First-principles data

Compound & Symmetry & Functional & Remark & Energy of mixing from MgHgS2 and MgCdS2 in the R-3m structure [meV/atom] \\
\hline
Mg3Cd2HgS6 & C2/m & HSE06 & doubtful: it includes the strain energy of another functional's geometry & -1.903 \\